formula  space group  method  result
Li2BiAsO6  R3, No. 146  MACE-MPA-0 (machine-learned potential)  modulus of rigidity (Hill average) 24.20 GPa; Hill-averaged Young's modulus 64.58 GPa; ω_max(Γ) of the simulation cell 593.8 cm⁻¹; νH 0.334
AlBP2  P-4m2, No. 115  revPBE+D3  modulus of rigidity (Hill average) 78.33 GPa; Hill-averaged Young's modulus 190.9 GPa; νH 0.219; speed of sound (longitudinal, polycrystalline) 9.126 km/s; polycrystalline shear wave velocity 5.476 km/s; Debye temperature ΘD from the average sound velocity 718.0 K
TiMo6  C2/m  PET-OMat-S (machine-learned potential)  modulus of rigidity (Hill average) 87.73 GPa; Hill-averaged Young's modulus 233.1 GPa; νH 0.329; speed of sound (longitudinal, polycrystalline) 6.055 km/s; polycrystalline shear wave velocity 3.059 km/s; Debye temperature ΘD from the average sound velocity 407.1 K
Al3InN2P2  R3m, No. 160  SevenNet-l3i5 (machine-learned potential)  modulus of rigidity (Hill average) 30.47 GPa; Hill-averaged Young's modulus 82.02 GPa; C11 122.1 GPa; C12 59.78 GPa; C13 66.85 GPa; C33 185.8 GPa
Co5ZnO8  F-43m, No. 216  MACE-MPA-0 (machine-learned potential)  modulus of rigidity (Hill average) 59.52 GPa; Hill-averaged Young's modulus 158.1 GPa; C11 211.5 GPa; C12 124.6 GPa; C44 73.50 GPa; ω_max(Γ) of the simulation cell 632.7 cm⁻¹
ordered TiSi0.5Ge0.5  C2/m, No. 12  PET-OMat-S (machine-learned potential)  modulus of rigidity (Hill average) 43.76 GPa; Hill-averaged Young's modulus 117.2 GPa; νH 0.339; speed of sound (longitudinal, polycrystalline) 5.839 km/s; polycrystalline shear wave velocity 2.883 km/s; Debye temperature ΘD from the average sound velocity 386.5 K
CuInGe2O6  R3  MACE-MPA-0 (machine-learned potential)  modulus of rigidity (Hill average) 56.64 GPa; Hill-averaged Young's modulus 149.0 GPa; C11 285.5 GPa; C12 129.0 GPa; C13 71.93 GPa; C33 162.8 GPa
ScInAl2N4  P2/m, No. 10  SevenNet-0 (machine-learned potential)  modulus of rigidity (Hill average) 107.3 GPa; Hill-averaged Young's modulus 274.3 GPa